1. free-standing (010) slab of monoclinic (P21/c) ZrO2 with 6 cation layers, biaxial strain ε = +3%, bare surfaces: HSE06 on r²SCAN+rVV10 geometries (remark: not checked against measurements; the k-mesh can miss a band edge) electron affinity (EA) based on the bulk conduction band edge, averaged over the top and bottom surfaces 3.38 eV